DFT results

TASK predicts that near-interfacial V_O defect containing 2 added H atoms, a-Al2O3 on a-InGa3Zn2O8 (0.7 Å from interface 1 on the amorphous Al2O3 side) (remark: one site in one model; a metastable level in HSE06; the passivant doesn't stay bonded at the defect; includes a wider rearrangement of the stack; an unsure charge correction; the same calculation in HSE06 missed its lab check) has a transition level above valence band of amorphous InGa3Zn2O8 (+4/+2) of 1.83 eV.
TASK predicts that H interstitial near the amorphous HfO2/amorphous InGa3Zn2O8 interface (6.0 Å inside a-HfO2 from interface 2, coordinated by 1 O (q = +1) or 2 Hf (q = -1)) (remark: one site in one model; one charge is only metastable; not converged with the cell's size; the same calculation in HSE06 missed its lab check) has a transition level above valence band of amorphous InGa3Zn2O8 (+1/0) of 5.08 eV and a transition level above valence band of amorphous InGa3Zn2O8 (+1/-1) of 2.98 eV.